First-principles data

Crystal & Space group & Case & Functional & Remark & Log10 of the equilibrium pairing constant (the pairs' concentration over the product of the lone atoms', all per host atom, in dilute solution at 100 °C) & Log10 of the equilibrium pairing constant (the pairs' concentration over the product of the lone atoms', all per host atom, in dilute solution at 400 °C) \\
\hline
Mo & Im-3m & Cu-C pair (Cu on Mo's site and interstitial C), 108-site supercell & DFT (r2SCAN) & not checked against measurements; the interaction reaches far, so further shells and periodic images may matter; only an order of magnitude, with no vibrational entropy & 11.3 & 6.4 \\